Computed values

We ran transition-state theory on rev-vdW-DF2//r2SCAN+rVV10 on the reaction [C6H5N]H* + HfCp(NMe2)3 → [C6H5N]Hf(C5H5)(NMe2)2* + HNMe2 (HfCp(NMe2)3 = (cyclopentadienyl)tris(dimethylamido)hafnium) at a full inhibitor layer of aniline (bound by aniline → C6H6N* + ½ H2; 2.7 per nm²) on bare tungsten(110) (cell footprint 1.48 nm², gas pressure set to 10 Pa) (remark: not checked against measurements; with estimated vibrations) and found that its log10 of the net rate per site in s⁻¹, ignoring competing reactions (150 °C) is -16.9, its log10 of the net rate per site in s⁻¹, ignoring competing reactions (250 °C) is -15.0 and its log10 of the net rate per site in s⁻¹, ignoring competing reactions (350 °C) is -13.7.